Calculations on Ba2MgF6 (I4/mmm) with r2SCAN0 yield a net magnetic moment μ of 0.00 Bohr magnetons per atom.
With r²SCAN, we obtain for Ti2H3 (Pn-3m) an average volume per atom of 8.3 A^3/atom.
Calculations on Al2CrTe4 (I4/m) with r²SCAN yield a density of 4.57 g/cm³, an E_hull (compound itself excluded from the hull) of 63 meV/atom and a cohesive energy Ec of 3.28 eV per atom.
Calculations on LuMg2NbN4 (C2/c) with G0W0 with spin-orbit coupling yield a theoretical energy gap of 1.99 eV.
With r2SCAN+U, we obtain for Sr2FeMoO6 (P21/c) a heat of formation of -2.56 eV per atom.
With r²SCAN, we obtain for KCuF4 (Cmcm) a maximum local magnetic moment of 1.09 μB, a Js of 0.00 T and an energy by which FM order is favored over the best competing order of -290 meV per magnetic atom.
Calculations on TlBiCd2O6 (R3) with HSE yield a theoretical Eg^dir of 1.05 eV.
With GGA-PBE, we obtain for K2CoMn2S4 (C222) a density of 3.13 g/cm³, an E_hull (compound itself excluded from the hull) of 51 meV/atom, a cohesive energy Ec of 3.80 eV per atom and a density of states at the Fermi level of 0.15 per eV per atom.